Relaxed structures from a DFT study of an adatom of Cr on free-standing monolayer phosphorene

They can include metastable forms and reference structures, such as a clean host or a free molecule. Learned potentials proposed many of the starting structures, and made any amorphous part.

A slab (CrP144, charge -2, net moment 4 μB), relaxed in r2SCAN+rVV10:
145
Lattice="19.7268 0 0 0 27.5215 0 0 0 18" pbc="T T F"
P 19.724 4.549 7.205
P 1.542 2.951 7.268
P 18.179 2.951 7.27
P 3.313 4.183 7.684
P 16.409 4.183 7.69
P 1.659 7.373 7.709
P 18.063 7.373 7.712
P 4.92 7.323 7.799
P 8.212 7.309 7.828
P 11.512 7.309 7.831
P 14.803 7.323 7.805
P 3.305 8.829 7.821
P 16.417 8.829 7.827
P 19.724 8.825 7.783
P 4.86 2.622 7.932
P 8.217 2.648 7.949
P 14.863 2.621 7.939
P 6.536 4.073 7.864
P 9.862 4.123 7.871
P 13.187 4.074 7.87
P 6.57 8.783 7.854
P 9.862 8.774 7.855
P 13.154 8.783 7.859
P 1.64 11.924 7.908
P 4.926 11.92 7.926
P 8.215 11.919 7.93
P 11.509 11.919 7.933
P 14.797 11.919 7.932
P 18.082 11.924 7.911
P 11.507 2.648 7.953
P 3.284 13.391 7.966
P 6.571 13.387 7.969
P 9.862 13.385 7.972
P 13.153 13.388 7.974
P 16.438 13.391 7.971
P 19.724 13.393 7.961
P 4.921 16.506 8.047
P 8.216 16.505 8.043
P 11.509 16.505 8.047
P 1.636 16.509 8.051
P 14.801 16.506 8.054
P 18.085 16.509 8.055
P 3.279 17.976 8.081
P 6.568 17.972 8.075
P 9.862 17.972 8.074
P 13.155 17.972 8.081
P 16.443 17.977 8.087
P 19.724 17.98 8.087
P 4.917 21.085 8.137
P 8.214 21.088 8.127
P 11.511 21.088 8.131
P 14.805 21.085 8.144
P 6.564 22.552 8.142
P 9.862 22.553 8.143
P 13.159 22.553 8.149
P 6.543 27.118 8.133
P 9.862 27.108 8.115
P 13.18 27.118 8.139
P 1.629 21.095 8.166
P 18.092 21.095 8.17
P 3.276 22.558 8.169
P 16.446 22.558 8.176
P 19.724 22.573 8.193
P 4.877 25.675 8.185
P 8.199 25.656 8.152
P 11.525 25.656 8.156
P 14.846 25.675 8.193
P 1.6 25.678 8.302
P 18.122 25.678 8.306
P 3.227 27.153 8.253
P 16.495 27.153 8.258
P 19.724 27.177 8.503
Cr -0.002 2.247 9.033
P -0.002 4.931 9.441
P 3.231 4.961 9.78
P 16.492 4.962 9.785
P 1.596 6.427 9.759
P 18.127 6.427 9.762
P 6.543 5.001 9.906
P 9.861 5.01 9.929
P 13.179 5.002 9.912
P 4.875 6.442 9.871
P 14.847 6.442 9.877
P 8.198 6.462 9.903
P 11.523 6.462 9.906
P -0.001 9.548 9.927
P 3.281 9.568 9.947
P 6.568 9.568 9.959
P 9.861 9.564 9.958
P 13.154 9.568 9.964
P 16.442 9.568 9.953
P 1.631 11.027 9.978
P 4.925 11.039 9.995
P 8.216 11.032 9.993
P 11.505 11.032 9.997
P 14.798 11.039 10.001
P 18.093 11.027 9.981
P 4.865 1.975 10.108
P 8.218 1.962 10.081
P 11.503 1.962 10.085
P 14.858 1.975 10.115
P -0.001 14.153 10.087
P 3.282 14.157 10.083
P 6.572 14.162 10.078
P 9.861 14.162 10.079
P 13.15 14.162 10.084
P 16.442 14.158 10.089
P 1.638 15.626 10.127
P 4.925 15.628 10.118
P 8.217 15.632 10.113
P 11.505 15.632 10.116
P 14.798 15.627 10.125
P 18.086 15.626 10.13
P 6.544 0.532 10.173
P 9.86 0.487 10.167
P 13.177 0.532 10.179
P -0.001 18.752 10.21
P 3.284 18.756 10.195
P 6.573 18.758 10.179
P 9.861 18.76 10.177
P 13.149 18.758 10.185
P 16.439 18.756 10.201
P 1.64 20.223 10.249
P 4.928 20.225 10.216
P 8.216 20.229 10.202
P 11.505 20.229 10.206
P 14.795 20.225 10.224
P 6.569 23.368 10.235
P 9.861 23.372 10.234
P 13.153 23.368 10.242
P 8.213 24.84 10.24
P 11.508 24.84 10.244
P 18.084 20.223 10.252
P -0.001 23.33 10.331
P 3.303 23.333 10.286
P 16.421 23.333 10.293
P 4.923 24.831 10.274
P 14.8 24.831 10.281
P 3.323 0.406 10.351
P 16.401 0.407 10.356
P 1.654 24.787 10.381
P 18.07 24.788 10.385
P -0.001 0.118 10.764
P 1.578 1.665 10.793
P 18.147 1.666 10.795

A slab (CrP144, charge -2, net moment 4 μB), relaxed in r2SCAN+rVV10:
145
Lattice="19.7268 0 0 0 27.5215 0 0 0 18" pbc="T T F"
P 18.028 2.766 7.215
P 0.02 4.164 7.246
P 4.945 2.705 7.332
P 8.224 2.728 7.333
P 3.272 4.144 7.341
P 6.574 4.189 7.333
P 8.199 7.316 7.341
P 11.492 7.322 7.339
P 14.761 7.317 7.35
P 6.547 8.774 7.347
P 9.843 8.785 7.341
P 13.126 8.805 7.338
P 16.417 8.773 7.344
P 8.209 11.893 7.346
P 11.497 11.894 7.349
P 9.853 13.363 7.35
P 6.605 27.053 7.344
P 1.647 2.643 7.395
P 11.488 2.708 7.424
P 13.171 4.123 7.447
P 9.865 4.198 7.353
P 16.364 4.21 7.363
P 1.621 7.281 7.382
P 4.91 7.295 7.355
P 18.058 7.296 7.356
P 3.259 8.754 7.368
P 19.712 8.755 7.364
P 1.636 11.883 7.357
P 4.921 11.887 7.353
P 14.788 11.888 7.352
P 18.077 11.884 7.356
P 3.277 13.354 7.356
P 6.564 13.358 7.351
P 13.146 13.359 7.355
P 16.434 13.355 7.357
P 19.721 13.352 7.358
P 1.644 16.476 7.367
P 4.935 16.471 7.36
P 8.227 16.469 7.36
P 11.519 16.471 7.366
P 14.805 16.477 7.373
P 18.087 16.478 7.373
P 0.003 17.948 7.38
P 3.292 17.941 7.369
P 6.583 17.937 7.366
P 9.873 17.937 7.37
P 13.161 17.944 7.38
P 16.446 17.949 7.386
P 4.949 21.036 7.382
P 8.25 21.033 7.381
P 1.645 21.068 7.404
P 11.544 21.058 7.4
P 14.83 21.086 7.43
P 18.089 21.091 7.433
P 3.31 22.513 7.401
P 6.602 22.497 7.381
P 9.889 22.51 7.397
P 13.179 22.543 7.432
P 0.011 22.552 7.444
P 1.66 25.585 7.421
P 4.973 25.57 7.364
P 8.263 25.6 7.381
P 11.562 25.631 7.44
P 3.326 27.037 7.379
P 9.896 27.078 7.399
P 16.458 22.572 7.471
P 0.063 27.119 7.527
P 13.16 27.151 7.522
P 14.809 2.657 7.552
P 18.073 25.746 7.595
P 14.891 25.791 7.603
P 16.514 27.282 7.846
Cr 19.012 2.625 9.336
P 6.597 0.406 9.421
P 4.974 1.865 9.416
P 8.205 1.88 9.422
P 3.284 4.97 9.435
P 6.569 5.008 9.433
P 9.846 5.038 9.442
P 19.669 4.99 9.363
P 4.912 6.459 9.445
P 8.196 6.493 9.437
P 11.484 6.51 9.439
P 14.773 6.521 9.448
P 18.043 6.472 9.449
P 6.56 9.596 9.444
P 9.848 9.602 9.441
P 13.129 9.604 9.439
P 16.425 9.59 9.443
P 8.203 11.066 9.443
P 11.488 11.075 9.447
P 14.784 11.061 9.446
P 3.391 0.369 9.455
P 9.826 0.419 9.482
P 1.719 1.813 9.512
P 11.415 1.918 9.521
P 16.399 5.004 9.456
P 13.13 5.051 9.495
P 1.635 6.435 9.481
P 3.275 9.589 9.46
P 19.711 9.589 9.456
P 1.63 11.056 9.455
P 4.916 11.063 9.451
P 18.069 11.059 9.452
P 0 14.173 9.457
P 3.286 14.175 9.454
P 6.573 14.175 9.452
P 9.86 14.174 9.452
P 13.15 14.171 9.455
P 16.439 14.171 9.457
P 1.643 15.642 9.46
P 4.93 15.643 9.457
P 8.218 15.643 9.457
P 11.507 15.64 9.46
P 14.796 15.639 9.465
P 18.083 15.64 9.464
P 6.59 18.742 9.47
P 9.881 18.745 9.473
P 0.012 18.755 9.483
P 3.299 18.751 9.471
P 13.166 18.75 9.483
P 16.452 18.754 9.491
P 1.658 20.222 9.491
P 4.949 20.213 9.476
P 8.236 20.209 9.478
P 11.522 20.217 9.49
P 14.808 20.221 9.51
P 18.096 20.223 9.512
P 3.328 23.318 9.5
P 6.607 23.312 9.479
P 9.884 23.323 9.497
P 13.173 23.339 9.536
P 1.694 24.797 9.523
P 4.973 24.784 9.473
P 8.241 24.787 9.482
P 11.521 24.797 9.528
P 0.084 0.382 9.597
P 13.036 0.461 9.593
P 0.04 23.334 9.554
P 16.46 23.358 9.585
P 14.805 24.82 9.636
P 18.127 24.81 9.638
P 14.692 1.893 9.715
P 16.26 0.405 10.033
P 17.451 2.073 10.785

A slab (CrP144, charge -2, net moment 2 μB), relaxed in r2SCAN+rVV10:
145
Lattice="19.7268 0 0 0 27.5215 0 0 0 18" pbc="T T F"
P 1.705 2.765 7.016
P 0.018 4.211 7.071
P 4.98 2.752 7.199
P 3.338 4.231 7.192
P 8.257 2.733 7.304
P 6.629 4.217 7.27
P 6.574 27.066 7.334
P 9.908 4.191 7.365
P 1.653 7.271 7.424
P 4.935 7.302 7.354
P 8.223 7.319 7.365
P 11.515 7.303 7.39
P 14.791 7.283 7.423
P 18.078 7.272 7.392
P 0.007 8.731 7.405
P 16.44 8.747 7.412
P 3.28 8.756 7.399
P 6.57 8.778 7.381
P 9.873 8.778 7.388
P 13.158 8.771 7.401
P 1.648 11.867 7.407
P 4.929 11.87 7.4
P 8.216 11.877 7.398
P 11.506 11.876 7.408
P 14.798 11.869 7.416
P 18.087 11.867 7.415
P 0.005 13.334 7.408
P 3.287 13.339 7.402
P 6.57 13.341 7.398
P 9.86 13.345 7.402
P 13.155 13.339 7.411
P 16.443 13.337 7.412
P 1.642 16.463 7.404
P 4.928 16.456 7.397
P 8.218 16.458 7.399
P 11.509 16.463 7.409
P 14.798 16.467 7.417
P 18.083 16.468 7.414
P 0.001 17.935 7.412
P 3.287 17.929 7.401
P 6.572 17.924 7.399
P 9.861 17.928 7.406
P 13.152 17.934 7.419
P 16.44 17.938 7.423
P 4.926 21.031 7.406
P 8.217 21.036 7.41
P 1.632 21.062 7.425
P 11.516 21.055 7.431
P 3.292 22.511 7.416
P 6.569 22.499 7.406
P 9.859 22.508 7.425
P 1.636 25.584 7.412
P 4.918 25.614 7.387
P 8.222 25.599 7.391
P 3.267 27.072 7.381
P 9.867 27.065 7.405
P 19.719 27.07 7.432
P 11.52 2.694 7.455
P 13.22 4.089 7.505
P 16.444 4.073 7.49
P 14.807 21.081 7.466
P 18.071 21.085 7.462
P 13.154 22.537 7.467
P 19.722 22.543 7.468
P 16.437 22.566 7.508
P 11.524 25.605 7.462
P 14.826 2.58 7.641
P 18.184 2.728 7.619
P 18.013 25.696 7.597
P 14.853 25.765 7.642
P 13.124 27.122 7.55
P 16.479 27.249 7.887
P 1.673 1.92 9.138
P 0.013 4.901 9.222
P 4.972 1.959 9.309
P 3.319 0.537 9.435
P 6.551 0.455 9.394
P 8.187 1.9 9.403
P 3.315 4.92 9.368
P 6.592 4.981 9.396
P 4.927 6.418 9.432
P 0.185 0.359 9.481
P 9.786 0.416 9.484
P 11.396 1.894 9.548
P 9.86 5.014 9.462
P 16.422 4.974 9.524
P 1.67 6.369 9.511
P 18.116 6.384 9.456
P 8.211 6.471 9.451
P 11.503 6.481 9.485
P 14.8 6.49 9.521
P 0.003 9.563 9.498
P 3.295 9.57 9.505
P 6.574 9.578 9.494
P 9.861 9.583 9.493
P 13.147 9.582 9.499
P 16.446 9.57 9.504
P 1.646 11.032 9.505
P 4.932 11.047 9.504
P 8.216 11.049 9.498
P 14.8 11.041 9.509
P 18.091 11.038 9.508
P 11.504 11.054 9.503
P 0.004 14.165 9.504
P 3.288 14.165 9.504
P 6.573 14.165 9.502
P 9.858 14.166 9.501
P 13.15 14.166 9.505
P 16.443 14.166 9.505
P 1.646 15.634 9.504
P 4.93 15.634 9.502
P 8.215 15.634 9.501
P 11.504 15.633 9.504
P 14.797 15.632 9.508
P 18.088 15.633 9.507
P 3.286 18.746 9.506
P 6.572 18.738 9.505
P 9.858 18.745 9.508
P 13.148 18.747 9.518
P 0.004 18.751 9.515
P 16.442 18.75 9.523
P 1.648 20.218 9.519
P 4.932 20.209 9.508
P 8.212 20.209 9.51
P 11.502 20.214 9.521
P 14.793 20.215 9.543
P 18.087 20.218 9.541
P 3.296 23.336 9.515
P 6.564 23.332 9.504
P 9.839 23.322 9.525
P 1.662 24.81 9.533
P 4.932 24.809 9.496
P 8.204 24.798 9.5
P 12.988 0.409 9.628
P 13.152 5.021 9.552
P 0.028 23.331 9.58
P 13.137 23.327 9.571
P 16.439 23.35 9.623
P 11.483 24.788 9.557
P 14.773 24.803 9.674
P 18.111 24.802 9.654
P 14.649 1.829 9.787
Cr 19.147 2.525 9.799
P 16.233 0.358 10.1
P 17.376 1.974 10.984

A slab (CrP144, charge -2, net moment 6 μB), relaxed in r2SCAN+rVV10:
145
Lattice="19.7268 0 0 0 27.5215 0 0 0 18" pbc="T T F"
P 1.634 2.723 7.182
P 18.106 2.723 7.186
P 0.006 4.192 7.153
P 0.006 27.087 7.239
P 4.933 2.72 7.277
P 8.228 2.715 7.294
P 11.513 2.714 7.296
P 14.808 2.72 7.283
P 3.284 4.188 7.256
P 6.584 4.185 7.289
P 9.871 4.183 7.297
P 13.157 4.185 7.293
P 16.457 4.188 7.261
P 1.646 7.309 7.331
P 4.933 7.304 7.334
P 8.226 7.308 7.334
P 11.515 7.308 7.335
P 14.808 7.303 7.336
P 18.095 7.308 7.332
P 1.66 25.636 7.316
P 18.079 25.637 7.319
P 4.934 25.66 7.34
P 8.223 25.652 7.337
P 11.517 25.652 7.34
P 14.805 25.658 7.344
P 3.284 27.126 7.33
P 6.582 27.124 7.325
P 9.87 27.116 7.326
P 13.159 27.124 7.329
P 16.455 27.126 7.335
P 0.007 8.779 7.357
P 3.292 8.776 7.351
P 6.578 8.771 7.355
P 9.871 8.776 7.351
P 13.163 8.771 7.356
P 16.448 8.774 7.353
P 1.65 11.891 7.382
P 4.939 11.89 7.386
P 8.227 11.89 7.386
P 11.515 11.89 7.387
P 14.802 11.89 7.387
P 18.091 11.891 7.383
P 0.007 13.359 7.394
P 3.295 13.358 7.395
P 6.584 13.358 7.395
P 9.871 13.357 7.395
P 13.157 13.358 7.396
P 16.446 13.358 7.396
P 1.651 16.476 7.399
P 4.941 16.475 7.401
P 8.227 16.475 7.4
P 11.513 16.475 7.401
P 14.8 16.475 7.403
P 18.089 16.476 7.4
P 0.007 17.943 7.395
P 3.296 17.942 7.396
P 6.584 17.943 7.398
P 9.87 17.943 7.397
P 13.156 17.943 7.4
P 16.445 17.942 7.398
P 1.651 21.061 7.375
P 4.941 21.062 7.38
P 8.226 21.064 7.38
P 11.514 21.064 7.382
P 14.799 21.062 7.383
P 18.089 21.061 7.377
P 0.006 22.528 7.355
P 3.296 22.528 7.362
P 6.583 22.532 7.369
P 9.87 22.53 7.369
P 13.158 22.533 7.372
P 16.444 22.528 7.366
P 1.608 1.911 9.335
P 18.132 1.909 9.339
P 0.007 5.02 9.341
P 0.007 0.4 9.371
P 6.575 0.449 9.415
P 9.869 0.44 9.422
P 13.165 0.449 9.419
P 3.285 0.46 9.429
P 16.456 0.458 9.434
P 4.933 1.923 9.388
P 8.227 1.909 9.405
P 11.513 1.908 9.406
P 14.808 1.922 9.393
P 3.281 4.959 9.385
P 6.583 4.986 9.398
P 9.87 4.991 9.41
P 13.157 4.985 9.401
P 16.461 4.959 9.389
P 4.923 6.435 9.418
P 14.817 6.434 9.421
P 1.666 6.462 9.436
P 8.225 6.457 9.425
P 11.516 6.457 9.426
P 18.076 6.463 9.438
P 1.644 24.846 9.439
P 4.935 24.846 9.443
P 8.226 24.846 9.448
P 14.805 24.846 9.448
P 18.097 24.847 9.442
P 0.007 9.58 9.475
P 3.292 9.578 9.463
P 6.583 9.576 9.464
P 9.871 9.576 9.466
P 13.158 9.576 9.465
P 16.449 9.577 9.464
P 1.65 11.048 9.479
P 4.938 11.044 9.478
P 8.227 11.044 9.482
P 11.514 11.044 9.482
P 14.803 11.044 9.479
P 18.091 11.048 9.479
P 0.007 14.178 9.499
P 3.295 14.179 9.497
P 6.585 14.18 9.499
P 9.87 14.176 9.503
P 13.156 14.18 9.5
P 16.446 14.179 9.499
P 1.651 15.647 9.5
P 4.94 15.647 9.5
P 8.229 15.648 9.504
P 11.511 15.647 9.505
P 14.801 15.646 9.502
P 18.091 15.647 9.501
P 0.007 18.781 9.492
P 3.293 18.781 9.491
P 6.585 18.78 9.496
P 9.87 18.778 9.498
P 13.155 18.78 9.497
P 16.447 18.781 9.493
P 4.94 20.247 9.484
P 8.229 20.249 9.489
P 11.511 20.248 9.49
P 14.801 20.247 9.487
P 18.091 20.25 9.485
P 1.65 20.25 9.484
P 0.007 23.374 9.452
P 3.289 23.38 9.453
P 6.581 23.378 9.461
P 9.869 23.378 9.465
P 13.158 23.378 9.465
P 16.451 23.38 9.457
P 11.513 24.846 9.45
Cr 0.007 3.109 10.847

A slab (CrP144, charge -2, net moment 6 μB), relaxed in r2SCAN+rVV10:
145
Lattice="19.7268 0 0 0 27.5215 0 0 0 18" pbc="T T F"
P 19.723 4.162 7.15
P 1.623 2.694 7.197
P 18.095 2.694 7.197
P 4.921 2.692 7.294
P 8.216 2.688 7.309
P 11.502 2.687 7.309
P 14.797 2.692 7.293
P 3.272 4.159 7.255
P 6.572 4.157 7.287
P 9.859 4.156 7.293
P 13.146 4.157 7.287
P 16.446 4.159 7.255
P 1.634 7.276 7.278
P 4.921 7.272 7.282
P 8.215 7.275 7.28
P 11.503 7.275 7.28
P 14.797 7.272 7.282
P 18.084 7.276 7.278
P 3.281 8.743 7.276
P 6.567 8.739 7.278
P 9.859 8.743 7.273
P 13.151 8.739 7.279
P 16.437 8.743 7.276
P 19.722 8.747 7.282
P 1.638 11.872 7.271
P 4.928 11.871 7.274
P 8.215 11.871 7.272
P 11.503 11.871 7.272
P 14.79 11.871 7.274
P 18.08 11.872 7.271
P 3.283 13.339 7.278
P 6.572 13.34 7.277
P 9.859 13.339 7.275
P 13.146 13.34 7.277
P 16.435 13.339 7.279
P 19.722 13.341 7.276
P 1.639 16.474 7.297
P 4.929 16.474 7.299
P 8.216 16.474 7.297
P 11.502 16.474 7.297
P 14.789 16.474 7.299
P 18.078 16.474 7.297
P 3.284 17.941 7.312
P 6.573 17.942 7.314
P 9.859 17.942 7.311
P 13.145 17.942 7.314
P 16.434 17.942 7.313
P 19.722 17.942 7.31
P 1.64 21.064 7.344
P 4.929 21.065 7.348
P 8.215 21.067 7.346
P 11.503 21.067 7.346
P 14.788 21.065 7.348
P 18.078 21.064 7.344
P 19.722 22.53 7.346
P 1.649 25.626 7.343
P 18.069 25.626 7.343
P 19.722 27.076 7.268
P 3.284 22.531 7.354
P 6.571 22.535 7.36
P 9.859 22.533 7.358
P 13.147 22.535 7.359
P 16.433 22.531 7.354
P 8.212 25.642 7.363
P 11.506 25.642 7.362
P 14.795 25.65 7.367
P 4.923 25.65 7.368
P 3.273 27.115 7.364
P 6.57 27.113 7.358
P 9.859 27.105 7.355
P 13.148 27.113 7.357
P 16.445 27.115 7.363
P 19.722 5.021 9.326
P 6.564 0.441 9.447
P 13.154 0.44 9.445
P 19.722 0.391 9.399
P 1.596 1.902 9.359
P 4.922 1.915 9.412
P 8.217 1.901 9.428
P 11.502 1.901 9.427
P 14.796 1.915 9.412
P 18.122 1.902 9.358
P 3.268 4.961 9.372
P 6.572 4.987 9.384
P 9.859 4.993 9.394
P 13.146 4.986 9.384
P 16.45 4.961 9.372
P 4.912 6.436 9.381
P 14.806 6.436 9.381
P 1.654 6.465 9.398
P 8.214 6.459 9.386
P 11.505 6.459 9.386
P 18.064 6.465 9.398
P 3.281 9.575 9.375
P 6.571 9.574 9.375
P 9.859 9.573 9.376
P 13.146 9.574 9.376
P 16.437 9.575 9.375
P 19.722 9.577 9.387
P 1.639 11.044 9.374
P 4.927 11.041 9.373
P 8.216 11.041 9.375
P 11.502 11.041 9.375
P 14.791 11.041 9.373
P 18.079 11.044 9.374
P 3.283 14.16 9.381
P 6.574 14.16 9.381
P 9.859 14.157 9.383
P 13.144 14.16 9.381
P 16.435 14.16 9.381
P 19.722 14.16 9.382
P 1.639 15.627 9.39
P 4.928 15.626 9.39
P 8.218 15.627 9.393
P 11.5 15.627 9.393
P 14.789 15.626 9.39
P 18.079 15.627 9.39
P 3.282 18.749 9.42
P 6.574 18.748 9.424
P 9.859 18.746 9.424
P 13.144 18.748 9.424
P 16.435 18.749 9.42
P 19.722 18.748 9.42
P 1.638 20.217 9.437
P 4.928 20.215 9.438
P 8.218 20.217 9.44
P 11.5 20.217 9.44
P 14.789 20.215 9.438
P 18.079 20.217 9.437
P 9.859 0.431 9.451
P 3.274 0.451 9.461
P 16.444 0.451 9.461
P 19.722 23.348 9.455
P 3.278 23.354 9.458
P 6.571 23.352 9.464
P 9.859 23.352 9.467
P 13.147 23.352 9.464
P 16.44 23.354 9.458
P 1.633 24.822 9.46
P 4.924 24.82 9.465
P 8.215 24.821 9.467
P 11.503 24.821 9.467
P 14.793 24.82 9.464
P 18.085 24.821 9.46
Cr 19.723 3.126 10.85

A slab (CrP144, charge -2, net moment 4 μB), relaxed in r2SCAN+rVV10:
145
Lattice="19.7268 0 0 0 27.5215 0 0 0 18" pbc="T T F"
P 1.673 2.69 7.205
P 18.054 2.689 7.205
P 1.647 21.039 7.337
P 4.937 21.034 7.34
P 8.221 21.034 7.34
P 11.505 21.034 7.34
P 14.789 21.034 7.34
P 18.079 21.039 7.337
P 0 22.506 7.326
P 3.294 22.504 7.329
P 6.579 22.506 7.333
P 9.863 22.504 7.329
P 13.147 22.506 7.333
P 16.432 22.504 7.329
P 1.67 25.602 7.298
P 4.95 25.606 7.321
P 8.218 25.632 7.333
P 11.508 25.632 7.333
P 14.776 25.605 7.321
P 18.056 25.602 7.299
P 0 27.048 7.257
P 3.307 27.082 7.346
P 6.573 27.1 7.336
P 9.863 27.098 7.343
P 13.153 27.1 7.336
P 16.418 27.082 7.347
P 4.907 2.746 7.404
P 8.216 2.715 7.388
P 11.511 2.715 7.388
P 14.819 2.746 7.404
P -0.001 4.111 7.418
P 3.253 4.206 7.426
P 6.573 4.188 7.435
P 9.863 4.181 7.426
P 13.154 4.188 7.435
P 16.473 4.204 7.426
P 9.863 13.349 7.442
P 6.583 13.363 7.438
P 13.143 13.363 7.438
P 1.644 16.456 7.4
P 4.933 16.459 7.394
P 8.221 16.461 7.391
P 11.505 16.461 7.391
P 14.793 16.459 7.394
P 18.082 16.456 7.4
P 0 17.924 7.376
P 3.288 17.925 7.375
P 6.576 17.929 7.372
P 9.863 17.931 7.371
P 13.15 17.929 7.373
P 16.439 17.926 7.375
P 4.915 7.297 7.549
P 8.212 7.299 7.514
P 11.515 7.299 7.514
P 14.812 7.297 7.549
P 6.562 8.76 7.528
P 9.864 8.759 7.511
P 13.165 8.76 7.528
P 1.646 11.877 7.513
P 4.941 11.891 7.469
P 8.218 11.885 7.464
P 11.508 11.885 7.464
P 14.785 11.891 7.47
P 18.08 11.877 7.513
P 0 13.342 7.469
P 3.287 13.349 7.458
P 16.439 13.349 7.458
P 0 8.825 7.601
P 3.282 8.776 7.563
P 16.444 8.777 7.562
P 1.606 7.329 7.689
P 18.121 7.329 7.69
P 0 0.35 9.332
P 1.596 1.864 9.289
P 18.129 1.863 9.289
P 3.284 0.374 9.447
P 6.563 0.387 9.439
P 9.863 0.383 9.444
P 13.163 0.387 9.439
P 16.441 0.374 9.448
P 1.644 20.241 9.443
P 4.934 20.237 9.447
P 8.222 20.236 9.448
P 11.505 20.236 9.448
P 14.793 20.237 9.447
P 18.083 20.241 9.443
P 0 23.337 9.416
P 3.287 23.34 9.42
P 6.579 23.328 9.429
P 9.863 23.334 9.426
P 13.147 23.328 9.429
P 16.439 23.34 9.42
P 1.641 24.808 9.402
P 4.938 24.8 9.419
P 8.219 24.8 9.427
P 11.507 24.8 9.427
P 14.789 24.8 9.419
P 18.085 24.808 9.402
P 8.214 1.846 9.462
P 11.512 1.846 9.462
P 4.917 1.851 9.471
P 14.81 1.85 9.471
P 6.577 4.947 9.545
P 13.15 4.947 9.544
P 9.864 4.966 9.541
P 0 14.21 9.545
P 3.294 14.21 9.538
P 6.581 14.209 9.525
P 9.863 14.206 9.528
P 13.146 14.209 9.525
P 16.433 14.211 9.538
P 1.646 15.676 9.513
P 4.937 15.677 9.506
P 8.223 15.677 9.504
P 11.503 15.677 9.504
P 14.789 15.677 9.506
P 18.08 15.676 9.513
P 0 18.773 9.462
P 3.287 18.773 9.462
P 6.577 18.769 9.463
P 9.863 18.767 9.464
P 13.149 18.77 9.463
P 16.439 18.773 9.462
P 3.187 5.009 9.577
P 16.542 5.011 9.576
P 4.921 6.389 9.613
P 8.214 6.427 9.588
P 11.514 6.427 9.588
P 14.806 6.389 9.613
P 3.31 9.645 9.641
P 6.575 9.624 9.607
P 9.863 9.616 9.592
P 13.151 9.624 9.607
P 16.417 9.645 9.64
P 1.668 11.124 9.633
P 4.949 11.113 9.578
P 8.222 11.086 9.573
P 11.504 11.086 9.573
P 14.778 11.114 9.579
P 18.058 11.123 9.633
P 0 9.669 9.671
Cr 19.723 3.786 9.823
P 1.821 6.758 9.837
P 17.907 6.761 9.839
P 0 6.001 10.795

A slab (CrP144, charge -2, net moment 4 μB), relaxed in HSE06:
145
Lattice="19.7035 0 0 0 27.4992 0 0 0 18" pbc="T T F"
P 0 27.087 7.125
P -0.001 22.476 7.206
P 1.613 25.618 7.165
P 18.088 25.62 7.167
P 1.632 2.692 7.325
P 4.919 2.695 7.338
P 8.214 2.699 7.337
P 11.491 2.699 7.339
P 14.784 2.694 7.343
P 18.072 2.69 7.327
P 0 17.926 7.336
P 3.285 17.926 7.347
P 1.651 21.029 7.306
P 8.211 21.045 7.338
P 11.494 21.045 7.34
P 18.051 21.029 7.309
P 4.917 21.067 7.339
P 14.787 21.067 7.343
P 3.264 22.529 7.33
P 6.573 22.517 7.33
P 9.852 22.512 7.329
P 13.132 22.518 7.334
P 16.439 22.529 7.335
P 4.915 25.625 7.28
P 8.216 25.618 7.3
P 11.488 25.617 7.303
P 14.79 25.624 7.284
P 3.258 27.084 7.255
P 6.57 27.083 7.294
P 9.853 27.091 7.304
P 13.134 27.082 7.297
P 16.444 27.085 7.259
P -0.001 4.163 7.364
P 3.274 4.159 7.352
P 6.566 4.159 7.356
P 9.852 4.17 7.351
P 13.139 4.159 7.359
P 16.429 4.158 7.356
P 1.639 7.277 7.372
P 4.93 7.28 7.374
P 8.216 7.279 7.373
P 11.489 7.279 7.375
P 14.774 7.28 7.378
P 18.064 7.277 7.375
P 0 8.747 7.384
P 3.283 8.742 7.382
P 6.575 8.746 7.378
P 9.853 8.749 7.378
P 13.13 8.746 7.381
P 16.42 8.743 7.385
P 1.642 11.868 7.38
P 4.932 11.869 7.379
P 8.218 11.867 7.378
P 11.487 11.867 7.38
P 14.772 11.869 7.383
P 18.061 11.868 7.382
P 0 13.335 7.375
P 3.286 13.334 7.375
P 6.577 13.334 7.375
P 9.852 13.339 7.375
P 13.127 13.334 7.379
P 16.417 13.334 7.379
P 1.642 16.459 7.359
P 4.931 16.461 7.363
P 8.216 16.458 7.363
P 11.488 16.458 7.365
P 14.773 16.461 7.367
P 18.061 16.459 7.361
P 6.575 17.926 7.355
P 9.852 17.93 7.357
P 13.129 17.926 7.359
P 16.418 17.926 7.351
P 0.001 23.284 9.345
P 1.576 24.808 9.332
P 18.129 24.808 9.334
P 0.001 0.417 9.355
P 3.258 0.352 9.372
P 6.567 0.382 9.387
P 9.851 0.394 9.407
P 13.135 0.381 9.391
P 16.446 0.352 9.377
P 4.905 1.824 9.405
P 14.799 1.823 9.41
P 1.651 1.858 9.427
P 8.205 1.856 9.418
P 11.498 1.856 9.42
P 18.054 1.857 9.43
P 3.282 4.97 9.444
P 6.569 4.972 9.446
P 13.135 4.972 9.449
P 16.423 4.969 9.448
P 1.642 15.643 9.448
P 4.93 15.64 9.447
P 0.001 18.766 9.422
P 3.276 18.775 9.422
P 6.565 18.77 9.435
P 9.851 18.765 9.448
P 13.138 18.77 9.439
P 16.428 18.774 9.426
P 1.633 20.241 9.418
P 4.922 20.239 9.42
P 8.21 20.233 9.434
P 11.493 20.233 9.436
P 14.782 20.238 9.424
P 18.072 20.241 9.421
P 9.851 23.347 9.417
P 3.264 23.374 9.418
P 6.557 23.362 9.406
P 13.147 23.361 9.41
P 16.441 23.375 9.423
P 4.916 24.835 9.376
P 8.211 24.817 9.399
P 11.492 24.816 9.402
P 14.789 24.835 9.381
P 0.001 4.972 9.469
P 9.851 4.975 9.453
P 1.642 6.439 9.455
P 4.925 6.438 9.45
P 8.21 6.441 9.461
P 11.493 6.441 9.463
P 14.779 6.437 9.455
P 18.063 6.439 9.458
P 0.001 9.572 9.469
P 3.287 9.573 9.463
P 6.573 9.572 9.465
P 9.851 9.573 9.475
P 13.131 9.572 9.468
P 16.417 9.573 9.466
P 1.643 11.04 9.463
P 4.931 11.04 9.461
P 8.213 11.042 9.472
P 11.49 11.041 9.474
P 14.773 11.04 9.465
P 18.061 11.04 9.465
P 0.001 14.174 9.454
P 3.285 14.175 9.451
P 6.572 14.171 9.459
P 9.851 14.171 9.469
P 13.131 14.171 9.462
P 16.419 14.175 9.455
P 8.212 15.64 9.459
P 11.491 15.639 9.461
P 14.773 15.64 9.451
P 18.062 15.643 9.45
Cr 0.002 26.029 10.875
